Computed values

Q: What does DFT (PBEsol) give for polar o-HfO2 with 12.5% of the cations replaced by Sc and 3.12% of the O sites left vacant as compensation (biaxially strained (0%) (001) film, one Hf28Sc4O62 special quasi-random supercell, monodomain state, direction 1 the long axis and direction 3 the polar axis, with P measured from fluorite) (remark: not checked against measurements)?
A: The elastic constant C44 is 76 GPa, the elastic constant C55 is 72 GPa and the elastic constant C66 is 107 GPa.